Simulation summary

Task: estimate the PBE0-D3(BJ)//ωB97X-D3(BJ) result for gaseous Cu(thd)2⁺ (triplet, cation of: bis(2,2,6,6-tetramethyl-3,5-heptanedionato)copper) (remark: the singlet is spin-contaminated, so the true gap is probably about twice this; a ground state's spin is unsure).
Answer: singlet–triplet splitting ΔE_ST (singlet minus triplet, no ZPE) 0.03 eV